Simulation summary

We ran r²SCAN on Ba2Ti2Fe2As4O (I4/mmm) and found that its mean net atomic charge of Ba from Bader analysis is 1.35 e, its mean net atomic charge of Ti from Bader analysis is 1.56 e, its mean net atomic charge of Fe from Bader analysis is 0.52 e, its mean net atomic charge of As from Bader analysis is -1.37 e and its mean net atomic charge of O from Bader analysis is -1.39 e.
When Li2AgPuCl8 (P-1) is calculated with r²SCAN+U, the mean net atomic charge of Li from Bader analysis is 0.92 e, the mean net atomic charge of Ag from Bader analysis is 0.84 e, the mean net atomic charge of Pu from Bader analysis is 2.30 e and the mean net atomic charge of Cl from Bader analysis is -0.62 e.
We ran r²SCAN on HfTi5Al3 (P63/mcm) and found that its mean net atomic charge of Hf from Bader analysis is 0.51 e, its mean net atomic charge of Ti from Bader analysis is 0.70 e and its mean net atomic charge of Al from Bader analysis is -1.34 e.
We ran r²SCAN+U on KFeCl3 (Pnma) and found that its mean net atomic charge of K from Bader analysis is 0.87 e, its mean net atomic charge of Fe from Bader analysis is 1.36 e and its mean net atomic charge of Cl from Bader analysis is -0.74 e.